At the r²SCAN level, an O atom (bonded to 1 In, 1 Ga and 1 Zn; 3.16 Å from the defect) at an O vacancy holding one H (charge -1; as H on metal; the missing O was bonded to 2 In and 2 Zn; nearest metals In at 2.0 Å, Zn at 2.0 Å, In at 2.1 Å, Zn at 2.3 Å and Ga at 3.4 Å) in amorphous phase of In-Ga-Zn-O with 2:1:2 cation stoichiometry (remark: not checked against measurements; a learned potential made the glass; it may ionize in a larger cell; metals trap two of the electrons, and in HSE06 such forms are almost never as stable as charge +1; without the cell's charged background, about 0.2 eV higher per unit of positive charge; with the core hole its sign may differ) shows an initial-state chemical shift of the O 1s binding energy from its mean in the defect-free film of -0.55 eV and a defect-induced initial-state shift in the O 1s binding energy of the same atom of -0.11 eV. According to r²SCAN, an O atom (bonded to 3 In and 1 Zn; 3.23 Å from the defect) at an O vacancy with one H 4.2 Å away (charge +1; as H on metal; the missing O was bonded to 3 In and 1 Zn; the metals nearest to the vacant site are In at 2.0 Å, In at 2.3 Å, In at 2.5 Å, Zn at 2.6 Å and Zn at 2.6 Å) in amorphous In-Zn oxide (In:Zn = 1:1) (remark: not checked against measurements; a learned potential made the glass; without the cell's charged background, about 0.2 eV higher per unit of positive charge; with the core hole its sign may differ) has an initial-state chemical shift of the O 1s binding energy from its mean in the defect-free film of -0.47 eV and a defect-induced initial-state shift in the O 1s binding energy of the same atom of -0.11 eV. According to r²SCAN, an O atom (bonded to 2 In and 2 Zn; 3.37 Å from the defect) at interstitial H (charge +1; as a hydroxyl; nearest metals Ga at 2.4 Å, Zn at 2.4 Å, Zn at 2.7 Å, In at 3.0 Å and In at 3.2 Å) in amorphous In-Ga-Zn oxide (In:Ga:Zn = 3:1:1) (remark: not checked against measurements; a learned potential made the glass; without the cell's charged background, about 0.2 eV higher per unit of positive charge; with the core hole its sign may differ) has an initial-state chemical shift of the O 1s binding energy from its mean in the defect-free film of -0.02 eV and a defect-induced initial-state shift in the O 1s binding energy of the same atom of 0.15 eV. According to r²SCAN, an O atom (bonded to 1 In, 1 Ga and 2 Zn; 3.96 Å from the defect) at an O vacancy holding two H (charge +2; as one H on metal and a hydroxyl; the missing O was bonded to 3 In and 1 Zn; nearest metals In at 2.0 Å, Zn at 2.3 Å, In at 2.4 Å, In at 2.8 Å and Zn at 2.8 Å) in amorphous phase of In-Ga-Zn-O with 2:1:3 cation stoichiometry (remark: not checked against measurements; a learned potential made the glass; without the cell's charged background, about 0.2 eV higher per unit of positive charge; with the core hole its sign may differ) has an initial-state chemical shift of the O 1s binding energy from its mean in the defect-free film of 0.61 eV and a defect-induced initial-state shift in the O 1s binding energy of the same atom of 0.53 eV.